DFT results

[r²SCAN + spin-orbit coupling] Na₂BaTiO₄ in I4̄2m: spin splitting ΔE_VB = 0.00 meV, spin splitting Δ_CB = 0.00 meV
[r²SCAN + spin-orbit coupling] NaBC4O8 in Cmcm: spin splitting ΔE_VB = 0.00 meV, valence-band spin-splitting constant = 0.00 eV Å, spin splitting Δ_CB = 0.00 meV, conduction band spin splitting parameter α_c = 0.00 eV Å
[r²SCAN + spin-orbit coupling] C₆H₁₀N₈O₈Zn₃ in P2₁/c: spin splitting ΔE_VB = 0.00 meV, valence-band spin-splitting constant = 0.00 eV Å, spin splitting Δ_CB = 0.00 meV, conduction band spin splitting parameter α_c = 0.00 eV Å
[r²SCAN + spin-orbit coupling] C8H9BrF3NO in P1: spin splitting ΔE_VB = 0.00 meV, spin splitting Δ_CB = 0.00 meV
[r²SCAN + spin-orbit coupling] LaTaO₄ in C2/c: spin splitting ΔE_VB = 0.00 meV, valence-band spin-splitting constant = 0.00 eV Å, spin splitting Δ_CB = 0.00 meV, conduction band spin splitting parameter α_c = 0.00 eV Å
[r²SCAN + spin-orbit coupling] Na₂TlYBr₆ in R3: spin splitting ΔE_VB = 10 meV, valence-band spin-splitting constant = 0.09 eV Å, spin splitting Δ_CB = 160 meV, conduction band spin splitting parameter α_c = 0.64 eV Å
[r²SCAN + spin-orbit coupling] Na₃In₂RhO₆ in C2/m: spin splitting ΔE_VB = 0.00 meV, valence-band spin-splitting constant = 0.00 eV Å, spin splitting Δ_CB = 0.00 meV, conduction band spin splitting parameter α_c = 0.00 eV Å
[r²SCAN + spin-orbit coupling] CsInSnCl₆ in P312: spin splitting ΔE_VB = 12 meV, spin splitting Δ_CB = 0.00 meV
[r²SCAN + spin-orbit coupling] KLiBaF₄ in Cmcm: spin splitting ΔE_VB = 0.00 meV, valence-band spin-splitting constant = 0.00 eV Å, spin splitting Δ_CB = 0.00 meV, conduction band spin splitting parameter α_c = 0.00 eV Å
[r²SCAN + spin-orbit coupling] NaYGeO4 in Pnma: spin splitting ΔE_VB = 0.00 meV, valence-band spin-splitting constant = 0.00 eV Å, spin splitting Δ_CB = 0.00 meV, conduction band spin splitting parameter α_c = 0.00 eV Å
[r²SCAN + spin-orbit coupling] CoAuO₂ in R3̄m: spin splitting ΔE_VB = 0.00 meV, valence-band spin-splitting constant = 0.00 eV Å, spin splitting Δ_CB = 0.00 meV, conduction band spin splitting parameter α_c = 0.00 eV Å
[r²SCAN + spin-orbit coupling] BaGa₂Se₄ in Cccm: spin splitting ΔE_VB = 0.00 meV, valence-band spin-splitting constant = 0.00 eV Å, spin splitting Δ_CB = 0.00 meV, conduction band spin splitting parameter α_c = 0.00 eV Å
[r²SCAN + spin-orbit coupling] LiSbF₄ in P2₁3: spin splitting ΔE_VB = 18 meV, spin splitting Δ_CB = 23 meV
[r²SCAN + spin-orbit coupling] C₄H₆ON₂S₂ in P1̄: spin splitting ΔE_VB = 0.00 meV, valence-band spin-splitting constant = 0.00 eV Å, spin splitting Δ_CB = 0.00 meV, conduction band spin splitting parameter α_c = 0.00 eV Å
[r²SCAN + spin-orbit coupling] In₂Sn₂Se₅ in C2/m: spin splitting ΔE_VB = 0.00 meV, valence-band spin-splitting constant = 0.00 eV Å, spin splitting Δ_CB = 0.00 meV, conduction band spin splitting parameter α_c = 0.00 eV Å
[r²SCAN + spin-orbit coupling] Li4Ba3Si2N6 in C2/m: spin splitting ΔE_VB = 0.00 meV, valence-band spin-splitting constant = 0.00 eV Å, spin splitting Δ_CB = 0.00 meV, conduction band spin splitting parameter α_c = 0.00 eV Å
[r²SCAN + spin-orbit coupling] PbReO₄F in C2/m: spin splitting ΔE_VB = 0.00 meV, valence-band spin-splitting constant = 0.00 eV Å, spin splitting Δ_CB = 0.00 meV, conduction band spin splitting parameter α_c = 0.00 eV Å
[r²SCAN + spin-orbit coupling] C13H18N2O6 in P-1: spin splitting ΔE_VB = 0.00 meV, valence-band spin-splitting constant = 0.00 eV Å, spin splitting Δ_CB = 0.00 meV, conduction band spin splitting parameter α_c = 0.00 eV Å
[r²SCAN + spin-orbit coupling] FeSeS in P2/m: spin splitting ΔE_VB = 0.00 meV, valence-band spin-splitting constant = 0.00 eV Å, spin splitting Δ_CB = 0.00 meV, conduction band spin splitting parameter α_c = 0.00 eV Å
[r²SCAN + spin-orbit coupling] SrBi₂Ta₂O₉ in Aea2: spin splitting ΔE_VB = 7 meV, spin splitting Δ_CB = 5 meV, conduction band spin splitting parameter α_c = 0.22 eV Å
[r²SCAN + spin-orbit coupling] K₂BeSe₂ in Ibam: spin splitting ΔE_VB = 0.00 meV, valence-band spin-splitting constant = 0.00 eV Å, spin splitting Δ_CB = 0.00 meV, conduction band spin splitting parameter α_c = 0.00 eV Å
[r²SCAN + spin-orbit coupling] BaPbBe2F8 in C2/m: spin splitting ΔE_VB = 0.00 meV, valence-band spin-splitting constant = 0.00 eV Å, spin splitting Δ_CB = 0.00 meV, conduction band spin splitting parameter α_c = 0.00 eV Å
[r²SCAN + spin-orbit coupling] Cs₃Pb₂I₂Br₅ in I4/mmm: spin splitting ΔE_VB = 0.00 meV, valence-band spin-splitting constant = 0.00 eV Å, spin splitting Δ_CB = 0.00 meV, conduction band spin splitting parameter α_c = 0.00 eV Å
[r²SCAN + spin-orbit coupling] Na₄TlF₅ in C2/m: spin splitting ΔE_VB = 0.00 meV, valence-band spin-splitting constant = 0.00 eV Å, spin splitting Δ_CB = 0.00 meV, conduction band spin splitting parameter α_c = 0.00 eV Å